Simulation summary

Crystal  Symmetry  System  Method  Volume [A^3/atom]
GeIKO6  P312  -1.2% uniaxial strain along [1-100]  DFT (r2SCAN)  14.6
ordered Rb0.5K0.5Br  R-3m  -  DFT (PBEsol)  37.7